Task: estimate the r2SCAN on an unrelaxed geometry taken from a crystal result for gaseous Cu(tfac)2 (from the crystal with space group P-1, 1 formula unit per primitive cell).
Answer: energy of the S = 3/2 state relative to the S = 1/2 state 275 kJ/mol